{"compound": "C6H15N3O10P2", "space_group": "P2_1", "method": "r2SCAN+rVV10", "occupation n_2p per C atom": 2.6, "mean energy of the filled carbon 2p states measured from the valence band edge [eV]": -5.06, "occupation n_1s per H atom": 0.5, "mean energy of the filled hydrogen 1s states measured from the valence band edge [eV]": -6.86, "occupation n_3p per P atom": 1.1, "mean energy of the filled phosphorus 3p states measured from the valence band edge [eV]": -5.84}